formula, symmetry, system, theory, remark, result
4H-carborundum, -, "complex of a substitutional Al impurity at the Si site and a substitutional Mg impurity at the Si site (Al(Si)–Mg(Si)), 4H polytype, charge -1, spin 1, on the hexagonal site of Si and the quasi-cubic site of Si, about Cs symmetry, nucleus: C with 3 Si at 1.85 to 1.86 Å and 1 Al at 1.99 Å, 3.01 Å from the atom with the most spin", DD-PBE0 on HSE06 geometries, -, isotropic ¹³C hyperfine coupling a 8.54 MHz; axial ¹³C hyperfine coupling b (A∥ = a + 2b) 3.79 MHz; net spin on the atom (in its Voronoi cell) 0.072 electrons
C (carbon), No. 227, "complex of a substitutional Mg impurity and a substitutional N impurity (Mg(C)–N(C)), charge 0, spin 1/2, about Cs symmetry, nucleus: C with 4 C at 1.52 to 1.55 Å, 2.3 Å from the atom with the most spin, mean of 2 alike", r2SCAN on HSE06 geometries, in a test radical the isotropic part was over 25% off the all-electron value, isotropic ¹³C hyperfine coupling a 30.9 MHz; axial ¹³C hyperfine coupling b (A∥ = a + 2b) 5.39 MHz